Computed values

a (0 0 1)-oriented LiIn2AsTe2 surface [I-4m2] (against: TiO2) was studied in r²SCAN+rVV10, where its semilocal IP equals 4.41 eV and its CBM depth below vacuum (semi-local functional) equals 3.40 eV.
MgCuAl2GeAs3S2 [C222] was studied in r²SCAN, where its density ρ equals 3.87 g/cm³, its E_compound − E_competing phases equals 145 meV atom⁻¹ and its cohesive energy of the solid equals 3.71 eV/atom.